First-principles data

## Ta3W [No. 166]
r²SCAN results
a: 9.215 Å
lattice parameter c: 2.836 Å

## Ti6Ga2C [No. 123]
r²SCAN results
a: 4.128 Å
lattice parameter c: 7.977 Å